Simulation summary

Compound & Symmetry & Case & Functional & Ionization energy [eV] \\
\hline
Cd$_2$MgTe$_3$ & P3m1 & (11-20) slab, 7.0 Å film & HSE06@PBE & 5.9 \\
α-NaAlO2 & R-3m & (11-20) surface, 4.3 Å film & optB86b-vdW & 4.9 \\
SnPb$_2$SeTe$_2$ & P-3m1 & (10-10) slab, 15.7 Å film & optB88-vdW & 4.6 \\
GaInAs$_2$ & P3m1 & (11-20) slab, 4.2 Å film & PBE & 5.4 \\